Formula; Space group; System; Theory; Remark; Result
LiNb2O4; Pnnm; neutral O vacancy (4-fold site), 28-atom cell; DFT (PBEsol); -; "average outward breathing displacement of the defect's nearest neighbours 0.073 Å; maximum change in position of a host atom 0.280 Å"
Cd2GeAs4; #62; molybdenum-on-cadmium substitution, 1 in 8; DFT (PBEsol); doubtful: the moment doesn't fit the electron count, so bands are partly filled on this k-mesh; "net spin magnetization integrated over the cell 0.886 μ_B; max. atomic spin moment m_s 0.428 μ_B"
NbHf3N4 (11-20) surface; #166; 6.3 Å film; HISS; doubtful: it includes the strain energy of another functional's geometry; surface energy per unit area 2.82 J m-2
NiMg2O3 (11-20) surface; #164; 4.5 Å film; r2SCAN meta-GGA; -; surface energy per unit area 2.47 J m-2
HfTa2NbC4; R3m; -; DFT (PBEsol); without LO-TO splitting; highest-frequency Γ mode without LO–TO splitting 694 cm^-1
Rh4Sn5; Fmmm; neutral Sn-on-Rh antisite (site 3 of 3), 36-atom cell, Rh-rich; MACE-MPA-0 (machine-learned potential); -; defect formation energy 2.35 eV
TlInSe; -; (100) film, about 11 Å thick (on the ordered crystal's own axes), with Cs for the outermost Tl; v2-sregTM; -; ionization potential (IP) 2.20 eV
Ga4BAs5; #160; -; HISS; -; "calculated maximum gap around the Fermi energy 0.962 eV; calculated gap between the highest occupied and lowest unoccupied levels 0.962 eV"